{"compound": "bare wurtzite ZnO(10-10)", "system": "ordered monolayer of the thiol C11H25NS (R-SH → RS* + H*, R = 11-aminoundecyl, H* on a surface anion), 3.98 molecules per nm², 2 per cell", "method": "optB88-vdW on rev-vdW-DF2 geometries", "remark": "this kind of calculation missed its lab check; such changes were mostly too negative", "work function change upon coating (vacuum level shift, no band bending) [eV]": -0.29}
{"compound": "bare Rh(111) surface", "system": "ordered monolayer of the alkyne C14H26 (R-C≡CH → RCC* + ½ H2, R = dodecyl), 4.02 molecules per nm², 1 per cell", "method": "rev-vdW-DF2", "remark": "this kind of calculation missed its lab check; such changes were mostly too negative", "work function difference (coated minus uncoated) [eV]": -1.49}